DFT results

MS0 gives a neutral Zn vacancy defect (Vac_Zn) in MgZnAl4O8 in R3m, No. 160 (56-atom supercell, elemental reference states) (remark: doubtful: it includes the strain energy of another functional's geometry) a formation energy of 4.90 eV.

r2SCAN+rVV10 predicts that a neutral Pd vacancy (11-fold site) in MnPd5As in P4/mmm (28-atom cell, from the pure elements) has a formation energy of 1.52 eV.

r2SCAN+SOC predicts that a neutral Sn vacancy defect (Vac_Sn) in Sc2Zn2Sn in P4/mbm, No. 127 (30-atom supercell, elemental reference states) (remark: doubtful: it includes the strain energy of another functional's geometry) has a formation energy of 2.57 eV.

SevenNet-l3i5 (machine-learned potential) predicts that a neutral P-on-In antisite defect (P_In) (site 2 of 8) in In8P3As5 in R3m, No. 160 (48-atom supercell, elemental reference states) has a formation energy of 1.47 eV.

vdW-DF3-opt2 predicts that a neutral Zn vacancy defect (Vac_Zn) in LaAgZn2 in Fm-3m, No. 225 (32-atom supercell, elemental reference states) (remark: doubtful: it includes the strain energy of another functional's geometry) has a formation energy of 0.68 eV.

DFT (r2SCAN) predicts that a neutral Pd vacancy defect (Vac_Pd) in Pd2ZnIn in Fm-3m, No. 225 (32-atom supercell, elemental reference states) has a formation energy of 0.96 eV.

DFT (LDA) predicts that a neutral Hg vacancy defect (Vac_Hg) in a sheet of HgI2 (24-atom simulation cell, Hg-rich chemical potentials) (remark: doubtful: it includes the strain energy of another functional's geometry) has a formation energy of 1.53 eV.

DFT (LDA) predicts that a neutral O vacancy defect (Vac_O) (site 1 of 2) in MgIn2GeO6 in R3, No. 146 (40-atom supercell, elemental reference states) (remark: doubtful: it includes the strain energy of another functional's geometry) has a formation energy of 4.94 eV.

DFT (r2SCAN) gives a neutral P vacancy (site 2 of 4) in Al6P4AsSb in Pm (48-atom cell, from the pure elements) a formation energy of 4.64 eV.

DFT (LDA) gives a neutral Pd-on-Ni antisite defect (Pd_Ni) in MgScPdNi in F-43m, No. 216 (32-atom supercell, elemental reference states) (remark: doubtful: it includes the strain energy of another functional's geometry) a formation energy of -1.14 eV.

DFT (r2SCAN) gives a neutral O vacancy defect (Vac_O) (next to 2 Al, 1 Cu and 1 In) in Cu2InAlO4 in Pmma, No. 51 (32-atom supercell, elemental reference states) a formation energy of 4.14 eV.

BEEF-vdW gives neutral interstitial Si (Si_i) in SnSi11 in P31m, No. 157 (36-atom simulation cell, Sn-rich chemical potentials) (remark: doubtful: it includes the strain energy of another functional's geometry) a formation energy of 3.20 eV.

PET-OMat-S (machine-learned potential) predicts that neutral interstitial N (N_i) in HfWZn4 in F-43m, No. 216 (24-atom supercell, elemental reference states) has a formation energy of 0.05 eV.

r2SCAN+SOC gives a neutral Li vacancy defect (Vac_Li) in K2Li2HfSe4 in C2/m, No. 12 (27-atom supercell, elemental reference states) (remark: doubtful: it includes the strain energy of another functional's geometry) a formation energy of 3.03 eV.

DFT (r2SCAN) gives a neutral Ge vacancy defect (Vac_Ge) (site 11 of 14) in SnGe7 in Pm, No. 6 (32-atom simulation cell, Ge-rich chemical potentials) a formation energy of 2.00 eV.

DFT (r2SCAN) predicts that a neutral Cl vacancy defect (Vac_Cl) in a sheet of CaO4Cl2 (28-atom supercell, elemental reference states) has a formation energy of 0.88 eV.

MACE-MPA-0+D3(BJ) (machine-learned potential) gives neutral interstitial O (O_i) in SrBi2SnO6 in R3, No. 146 (30-atom supercell, elemental reference states) a formation energy of 0.46 eV.

DFT (r2SCAN) predicts that a neutral Cd vacancy defect (Vac_Cd) (site 4 of 6) in Cd6STe5 in P3m1, No. 156 (36-atom supercell, elemental reference states) has a formation energy of 2.84 eV.

vdW-DF3-opt1 gives a neutral Cd-on-As antisite in CdSiAs2 in P-4m2 (32-atom cell, from the pure elements) (remark: doubtful: it includes the strain energy of another functional's geometry) a formation energy of 0.83 eV.

hybrid DFT (HSE06) gives a neutral Au vacancy defect (Vac_Au) in SrAuBi in P6_3/mmc, No. 194 (24-atom supercell, elemental reference states) (remark: doubtful: it includes the strain energy of another functional's geometry) a formation energy of 0.49 eV.

BEEF-vdW gives a neutral P-on-In antisite defect (P_In) in InAl4PAs4 in Imm2, No. 44 (50-atom supercell, elemental reference states) (remark: doubtful: it includes the strain energy of another functional's geometry) a formation energy of 1.86 eV.

hybrid DFT (HSE06) gives neutral interstitial B (B_i) in La2Nb2O5S2 in I4/mmm, No. 139 (33-atom supercell, elemental reference states) (remark: doubtful: it includes the strain energy of another functional's geometry) a formation energy of 0.50 eV.

DFT (PBEsol) predicts that a neutral P-on-As antisite defect (P_As) (next to 2 Nb and 4 Ta) in TaNbAsP in P1, No. 1 (24-atom supercell, elemental reference states) has a formation energy of -0.77 eV.

DFT (PBEsol) predicts that a neutral O vacancy defect (Vac_O) in Ba2TiMoO6 in I4/mmm, No. 139 (30-atom supercell, elemental reference states) has a formation energy of 5.80 eV.